First-principles data

the Ru$_{6}$V$_{5}$Si (010) surface (Cmmm, no. 65) (thickness t = 6.3 Å) was studied in r2SCAN, where its mean nearest-neighbor separation equals 2.513 Å, its slab thickness d between the centres of the outermost atoms equals 4.398 Å and its minimum distance between any two atoms equals 2.459 Å.